Simulation summary

OsTcO6 (space group P4/mmm)
functional: PBEsol
remark: doubtful
maximum first-shell bond length around osmium: 1.859 Å

OsSbS (space group P21/c), +1.5% uniaxial strain along [100]
functional: PBEsol
maximum first-shell bond length around osmium: 2.812 Å
strain averaged over the two transverse directions: -0.335 %

OsFe3B4 (space group Pm), +2% biaxial strain in the (001) plane
functional: PBE
maximum first-shell bond length around osmium: 2.271 Å
perpendicular strain ε⊥ along the (001) normal: -2.227 %

Tl2OsCl3Br3 (space group Fmm2), +1.2% biaxial strain in the (001) plane
functional: PBEsol
maximum first-shell bond length around osmium: 2.468 Å
perpendicular strain ε⊥ along the (001) normal: -1.384 %